DFT results

HSE run on amorphous ZrO2 film on amorphous Al2O3, Zr atom (bonded to 6 O at 1.94 to 2.64 Å; 2.1 Å from the defect's centre; 4.6 Å into the amorphous ZrO2 from the interface) at an O vacancy (charge +1; spin moment 1 μB; 5.7 Å into the amorphous ZrO2 from the interface) in a stack (remark: one small model of the interface) finished: IAO partial charge on Zr in the ground state = 1.48 e